Simulation summary

Compound & Case & Theory & Remark & Theoretical gamma-point energy gap of the simulation cell at the TS geometry [eV] & Theoretical zone-centre energy gap of the cell at the product geometry [eV] \\
\hline
SiOCN (amorphous, 11 at% H, model formula Si$_{40}$O$_{40}$N$_{18}$C$_{10}$H$_{14}$) & reaction Si-O + HF → Si-F + H-O of one molecule with one Si-O bond, single representative site, bond length 1.66 Å, bond angle 120° at the leaving O, nearest neighbors 2 O, 1 N and 1 C for the attacked Si and 2 Si for the leaving O & r2SCAN+rVV10 & the glass is a bond-switching model; the attacked bond doesn't fully break & 4.42 & 4.36 \\